Q: What does r2SCAN give for vacancy-mediated platinum diffusion in hexagonal MoC (space group P6̄m2, No. 187) (substituting for C, as a complex with a vacant C site) (remark: this method missed its lab check; an upper bound)?
A: The diffusion activation energy at constant vacancy concentration is 2.23 eV.

Task: estimate the PBEsol on r2SCAN geometries result for vacancy-mediated palladium diffusion in cubic NbC (space group Fm3̄m, No. 225) (substituting for Nb, as a complex with a vacant Nb site) (remark: the same calculation in r2SCAN missed its lab check; the ideal crystal is unstable in this method).
Answer: diffusion activation energy at constant vacancy concentration 3.95 eV

Task: estimate the r2SCAN result for vacancy-mediated cadmium diffusion in cubic RhAl (space group Pm3̄m, No. 221) (substituting for Rh, as a complex with a vacant Rh site) (remark: this method missed its lab check; may not be converged with the cell's size; an upper bound).
Answer: diffusion activation energy at constant vacancy concentration 3.33 eV

Q: What does r2SCAN give for Si migration by the vacancy mechanism in HfC (space group Fm-3m) (on Hf's site, paired with a vacancy of Hf) (remark: this method missed its lab check; a lower path may be missing)?
A: The diffusion activation energy at constant vacancy concentration is 2.21 eV.

Q: What does r2SCAN give for vacancy-mediated titanium diffusion in hexagonal NbB₂ (space group P6/mmm, No. 191) (substituting for Nb, as a complex with a vacant Nb site) (remark: this method missed its lab check; the ideal crystal is unstable in this method)?
A: The diffusion activation energy at constant vacancy concentration is 6.07 eV.

Q: What does RPBE on r2SCAN geometries give for vacancy-mediated platinum diffusion in tetragonal Ru₂Al₃ (space group I4/mmm, No. 139) (substituting for Ru, as a complex with a vacant Ru site) (remark: the same calculation in r2SCAN missed its lab check; an upper bound)?
A: The diffusion activation energy at constant vacancy concentration is 2.95 eV.

Task: estimate the PBEsol on r2SCAN geometries result for vacancy-mediated tantalum diffusion in orthorhombic MoN (space group Pnma, No. 62) (Mo-site substitution plus Mo vacancy, b < c < a cell convention) (remark: the same calculation in r2SCAN missed its lab check; the perfect host can distort, which makes this less sure; a lower path may be missing).
Answer: diffusion activation energy at constant vacancy concentration 3.03 eV

Task: estimate the PBEsol on r2SCAN geometries result for vacancy-mediated niobium diffusion in cubic RuSi (space group Pm3̄m, No. 221) (substituting for Si, as a complex with a vacant Si site) (remark: the same calculation in r2SCAN missed its lab check; may not be converged with the cell's size).
Answer: diffusion activation energy at constant vacancy concentration 3.76 eV

Task: estimate the RPBE on r2SCAN geometries result for Ti migration by the vacancy mechanism in IrAl (space group Pm-3m) (on Al's site, paired with a vacancy of Al) (remark: the same calculation in r2SCAN missed its lab check).
Answer: diffusion activation energy at constant vacancy concentration 3.10 eV

Q: What does PBEsol on r2SCAN geometries give for vacancy-mediated calcium diffusion in cubic Ni₃Si (space group Pm3̄m, No. 221) (substituting for Ni, as a complex with a vacant Ni site) (remark: the same calculation in r2SCAN missed its lab check)?
A: The diffusion activation energy at constant vacancy concentration is 0.66 eV.